DFT results

compound & space group & theory & formation energy from the elements [eV/atom] & measured \\
\hline
InTlCl$_2$ & P4mm & r2SCAN+rVV10 & -1.1 & - \\
full-Heusler GaTiRu$_2$ & - & r2SCAN & -0.7 & - \\
Ta$_4$Co$_2$Se$_{13}$ & C2/m & r2SCAN+rVV10 & -0.7 & - \\
Sb3AsS6 & Pmc21 & r2SCAN+rVV10 & -0.3 & - \\
C$_{16}$H$_{19}$ & P$\bar{1}$ & r2SCAN+rVV10 & -0.1 & - \\
Co$_2$LiO$_4$ & Imma & r2SCAN+U & -1.4 & - \\
In$_3$Mg$_2$ & Cmmm & r2SCAN+rVV10 & -0.1 & - \\
V2O5 & I-4 & r2SCAN+rVV10 & -2.5 & V2O5 (Pmmn): formation enthalpy -1551.3 kJ/mol, or -2.2969 eV/atom (298 K) \\
K2Sc9Te10 & P-3m1 & r2SCAN+rVV10 & -1.3 & - \\
Ti$_2$Sr$_3$BaGe$_2$O$_{12}$ & Pn$\bar{3}$m & HSE06 & -2.8 & - \\
Al$_3$SbP$_2$ & P$\bar{4}$2$_1$m & r2SCAN+rVV10 & -0.5 & - \\
BiCa$_3$BO$_3$ & P6$_3$/mmc & r2SCAN & -2.4 & - \\
B$_7$AsP$_6$ & C2 & r2SCAN & -0.4 & - \\
Ho2Pt & Pnma & PBEsol & -0.9 & - \\
Zr$_6$Hf$_2$C$_7$ & Fm$\bar{3}$m & r2SCAN & -1.0 & - \\
Ir$_3$Sr$_2$Ge$_3$ & P6$_3$/mcm & r2SCAN+rVV10 & -0.4 & - \\
Cr$_2$Sr$_5$O$_7$ & Immm & r2SCAN & -2.7 & - \\
W$_3$V$_2$O$_{14}$ & P2$_1$/m & r2SCAN+D4 & -2.4 & - \\
Ru$_4$WSc$_3$ & P4/mmm & r2SCAN & -0.5 & - \\
Mn$_3$Cu$_3$O$_8$ & P4$_3$2$_1$2 & r2SCAN & -1.5 & - \\
ZnCo$_2$O$_4$ (zinc cobaltite) & Fd$\bar{3}$m & r2SCAN+U & -1.4 & - \\
Mn$_5$Pb$_2$O$_{12}$ & P$\bar{1}$ & r2SCAN+U+rVV10 & -1.7 & - \\
Ti4C3As & P63/mmc & r2SCAN & -1.0 & - \\
cubic perovskite rubidium calcium hydride & - & r2SCAN & -0.5 & - \\
Ru$_2$TiSc$_2$BaGe & P4/nmm & r2SCAN & -0.7 & - \\
Cu$_3$Ge$_5$P$_6$ & I$\bar{4}$3m & r2SCAN+rVV10 & 0.0 & - \\
InS (indium monosulfide) & P6$_3$/mmc & r2SCAN+rVV10 & -0.7 & InS (Pnnm): formation enthalpy -138.1 kJ/mol (298.15 K) \\
PdTiLi & P4/nmm & BEEF-vdW & -0.4 & - \\
Hf$_2$Sc$_{20}$Ba$_4$Cs$_2$Ge$_6$N$_{17}$ & Immm & r2SCAN & -1.6 & - \\
LuKTe$_2$ & R$\bar{3}$m & HSE06 & -1.5 & - \\
Pb$_3$SrLi$_8$Ge$_4$S$_{16}$ & I$\bar{4}$m2 & r2SCAN & -1.1 & - \\
Pb$_2$W$_2$V$_3$ & I4/mmm & r2SCAN & 0.1 & - \\